Computed values

| Formula | Symmetry | Case | Functional | Remark | Result |
|---|---|---|---|---|---|
| α-cristobalite SiO2(101) with 4.9 single silanols per nm² | - | band of the O-H stretch of weakly hydrogen-bonded OH bonded to Si (2 modes per cell) at the reacting site after the step O-SiMe3* + HfCl4 → O-HfCl3* + SiMe3Cl (earlier: SiMe3(NMe2) binds at O-H and loses NMe2 as HNMe2), 1.6 nm² cell | r²SCAN+rVV10 | such values missed their lab check in r2SCAN+rVV10; the product may have lower forms | harmonic wavenumber (intensity-weighted mean) 3777 cm-1; harmonic wavenumber with D in place of H 2752 cm-1 |
| H-saturated Si(100)-2×1 (two H per dimer, one on each Si) | - | band of the antisymmetric deformation of CH3 bonded to C (mixed with the C-O stretch of O bonded to C and Ir; 9 modes per cell) at the reacting site after the step Si-H* + Ir(acac)3 → Si-Ir(acac)2* + Hacac, 1.2 nm² cell | rev-vdW-DF2 | the product may have lower forms | harmonic wavenumber (intensity-weighted mean) 1416 cm-1 |
| wurtzite GaN | P63mc | Sn on Ga's site next to interstitial N, charge 0, C1 but nearly Cs symmetry, local vibrational mode: the 3rd highest of 4, in a phonon gap | HSE06 at r²SCAN's lattice | its lab check passed, but had no case like this | harmonic wavenumber 527 cm-1 |
| β-Si3N4(0001) surface terminated with 6.0 NH2 and 6.0 NH per nm² | - | band of the symmetric N-H stretch of NH2 bonded to Hf and Si (one mode per cell) at the reacting site after the step N-Hf(NH2)(NMe2)2* + NH3 → N-Hf(NH2)2(NMe2)* + HNMe2 (earlier: Hf(NMe2)4 binds at N-H and loses NMe2 as HNMe2, then NH3 replaces the grafted group's NMe2 with NH2, releasing HNMe2), 1.5 nm² cell | rev-vdW-DF2 | such values missed their lab check in r2SCAN+rVV10; the product may have lower forms | harmonic wavenumber 3353 cm-1 |